{"compound": "BeGa2O4", "space_group": "Fd-3m", "method": "HSE06", "calculated energy band gap [eV]": 5.92}
{"compound": "Rb2KInF6", "space_group": "Fm-3m", "method": "HSE06", "calculated energy band gap [eV]": 7.45}